Calculated properties

When Nb3SiC (Cmcm) is calculated with DFT (r2SCAN), the elongation of the equilibrium morphology is 1.27, the particle flatness (Wulff model) is 1.01, the area fraction of the dominant facet family in the Wulff shape is 58 %, the mean specific surface energy of the Wulff polyhedron is 2.27 J/m^2, the formation energy of a 5 nm nanoparticle is -0.434 eV atom⁻¹ and the sphericity (Wulff construction) is 0.89.